DFT results

r²SCAN gives a neutral Mo-on-Ta antisite (site 1 of 2) in Ta4Mo3 (space group R-3m) (28-atom cell, Mo-rich) an E_form of -0.5 eV.
PBEsol gives a phosphorus-on-nitrogen substitution in Sc4SnBiN2 (space group P-6m2) (1 out of 8) a DOS near EF (about ±0.4 eV) of 0.432 states/eV per atom.